{"compound": "ZrGeHf2O8", "space_group": "P3", "system": "under 8 GPa", "method": "r2SCAN meta-GGA", "lattice constant a [Å]": 5.064, "lattice constant c [Å]": 10.41, "density [g/cm³]": 4.662, "mean distance to the nearest neighbour [Å]": 1.831, "mean distance from the Hf site to its 4 nearest neighbours [Å]": 1.914}